First-principles data

OsGe$_2$ [#12] was studied in r2SCAN, where its ΔE$_f$ equals -0.06 eV/atom.
Within PBEsol, Ti$_5$PS$_4$ [#187] is found to have a ΔE$_f$ of -1.53 eV/atom.
Within r2SCAN, Ba$_6$Rb$_{12}$O [#148] is found to have a ΔE$_f$ of -0.16 eV/atom.
Within r²SCAN+rVV10, CuAg$_2$SbTe$_4$ [#121] is found to have a ΔE$_f$ of -0.01 eV/atom.
Cu$_3$Y$_3$O$_8$ [#4] was studied in r2SCAN, where its ΔE$_f$ equals -2.40 eV/atom.
Within r²SCAN+rVV10, K8SnBi4 [Fd-3m] is found to have a ΔE$_f$ of -0.52 eV/atom.
Within r²SCAN+U, Mn2Ti3GeO12 [Cmm2] is found to have a ΔE$_f$ of -2.56 eV/atom.
Within r²SCANh, TiCdK$_2$Se$_4$ [#121] is found to have a ΔE$_f$ of -1.29 eV/atom.
Within r2SCAN, Ta$_2$N [#194] is found to have a ΔE$_f$ of -0.79 eV/atom. As measured, Ta2N (hexagonal) has a formation enthalpy of -272.4 kJ/mol (298 K).
Within r2SCAN, Zn$_3$Co$_{20}$B$_6$ [#225] is found to have a ΔE$_f$ of -0.07 eV/atom.
Within r2SCAN, In$_3$Ir$_2$RhZr$_3$ [#189] is found to have a ΔE$_f$ of -0.76 eV/atom.
Li3ScTa2Ir3Ga2As [Imm2] was studied in HSE06, where its ΔE$_f$ equals -0.77 eV/atom.